Within r2SCAN, the (010) surface plane of orthorhombic V5Co (Cmmm, orthorhombic) (film 12.2 angstroms in thickness) is found to have a DOS within ~0.2 eV of E_F of 1.226 states/eV per atom. Within r2SCAN, the (11-20) surface plane of trigonal MgLaNi2Ga2 (P-3m1, trigonal) (film 4.2 angstroms in thickness) is found to have a DOS within ~0.2 eV of E_F of 0.662 states/eV per atom. Within HSE12s, a (111)-cut slab of Pd6Zn2B (≈9-Å-thick layer with the outermost Pd substituted by Ni, indices in the ordered crystal's lattice basis) (remark: doubtful) is found to have a DOS within ~0.2 eV of E_F of 0.214 states/eV per atom. Within r²SCAN+D3(BJ), a sheet of Nb3VTe8 (R-3m) (1 layer) (remark: not the ground state) is found to have a DOS within ~0.2 eV of E_F of 0.292 states/eV per atom, a spin polarisation near the Fermi level of 8.10 % and a maximum atom-resolved spin moment of 2.013 μ_B.